Task: estimate the r2SCAN+U+rVV10 result for a (100) slab of Cu(CO)(HF)(BF<sub>4</sub>) [P2<sub>1</sub>/m].
Answer: ionization potential (IP) 6.75 eV

Task: estimate the DFT-r2SCAN result for an Al<sub>2</sub>Ga<sub>4</sub>P<sub>4</sub>S<sub>3</sub>(110) slab [Imm2].
Answer: ionization potential (IP) 6.29 eV